compound, space group, system, method, remark, result, lab value
BBrMg₂N₂, C2/c, -, r2SCANh, -, formation energy -1.28 eV per atom, -
potassium carbonate (K₂CO₃), Fmm2, -, r²SCAN, -, magnetic moment 0.00 μB per atom, -
YPt2Al, Fm-3m, -, r²SCAN, -, magnetic moment 0.00 μB per atom, -
HgNa₂Pd, F-43m, -, r²SCAN, -, volume 20.0 Å³ per atom, -
Na2CrO4, Cmcm, -, r²SCAN, -, density 2.84 g/cm³; energy above competing phases -139 meV/atom; cohesive energy 4.49 eV/atom, "density 2.723 g/cm³ (given as specific gravity), cohesive energy 2950.1 kJ/mol (298 K)"
CuGe₂P₃, Imm2, -, r²SCAN, -, volume 19.1 Å³ per atom, -
Br₆CeK₂, C2/m, -, HSE06, -, theoretical band gap 2.63 eV, -
AuCsSe₃, C2/c, "gap: HSE06, wavelength: 589, thickness: 500", "r2SCAN+rVV10 with independent particles and HSE06's gap, where absorption reaches 1 per μm", "by direct transitions alone, 0.35 eV above the indirect gap", photon energy at which absorption reaches 1 per μm 2.09 eV, -
Ca₂N₃P, Cmce, -, r²SCAN, -, magnetic moment 0.00 μB per atom, -
Cl₄CoCu₂, I-42m, -, r2SCAN+U, -, theoretical least direct gap 1.61 eV, -
Li2ZnSnSe4, Pc, -, HSE06, -, theoretical band gap 2.58 eV, band gap 2.0 eV (monoclinic)
FeCrO3, R-3, element: Fe, PBEsol+U+V, -, mean U by linear response 5.98 eV; mean V to the ligands by linear response 0.97 eV; d share of the valence-band top by PBEsol+U+V 16 %, -